Calculated properties

| formula | space group | system | method | remark | substitution energy E$_{sub}$ [eV] |
|---|---|---|---|---|---|
| Cu$_3$AsS$_4$ | P$\bar{4}$3m | niobium-for-copper substitution, sublattice concentration 1/12 | HSE06 | doubtful: it includes the strain energy of another functional's geometry | -0.94 |
| MgHg2Zn5S8 | P3m1 | Sb substituting for Zn (site 4 of 5), 1 in 15 | MACE-MPA-0+D3(BJ) (machine-learned potential) | - | 2.28 |
| Au$_2$ZnGa$_2$ | P6$_3$/mmc | cadmium-for-gold substitution, sublattice concentration 1/12 | HSE06 | - | 0.80 |
| layered hexagonal MgMoN$_2$ | - | arsenic-for-magnesium substitution, sublattice concentration 1/8 | TM | - | 6.13 |
| Na$_2$H$_4$NiSe$_2$O$_{10}$ | P$\bar{1}$ | tellurium-for-selenium substitution, sublattice concentration 1/4 | r²SCAN+rVV10 | doubtful: it includes the strain energy of another functional's geometry | -0.06 |
| Sn2CN2O | Pccn | Cl substituting for O, 1 in 8 | HSE06 | - | 2.77 |
| gamma-MoC | P-6m2 | Mg substituting for Mo, 1 in 18 | r2SCAN | - | 3.54 |
| Zr$_4$AuSnC$_2$ | P$\bar{6}$m2 | zinc-for-gold substitution, sublattice concentration 1/4 | r²SCAN+SOC | doubtful: it includes the strain energy of another functional's geometry | 0.69 |